{"formula": "orthorhombic RuSb", "sg": "Pnma", "case": "(001) top surface, current in that plane and perpendicular to [010], single crystal with fully diffuse surfaces", "xc": "r²SCAN + a Boltzmann size-effect model", "remark": "not checked against measurements; its bulk resistivity comes from a calculation that missed its lab check", "thin-film resistivity at 295 K (5 nm thick) [μΩ cm]": 117, "thin-film resistivity at 295 K (10 nm thick) [μΩ cm]": 106, "thin-film resistivity at 295 K (20 nm thick) [μΩ cm]": 101}
{"formula": "AuCu3-type YIn3", "sg": "Pm-3m", "case": "averaged over orientations, single crystal with fully diffuse surfaces", "xc": "r²SCAN + SOC + a Boltzmann size-effect model", "remark": "not checked against measurements; its bulk resistivity comes from a calculation that missed its lab check", "thin-film resistivity at 295 K (5 nm thick) [μΩ cm]": 25.3, "thin-film resistivity at 295 K (10 nm thick) [μΩ cm]": 19.8, "thin-film resistivity at 295 K (20 nm thick) [μΩ cm]": 16.9, "thin-film resistivity at 295 K (50 nm thick) [μΩ cm]": 15.2}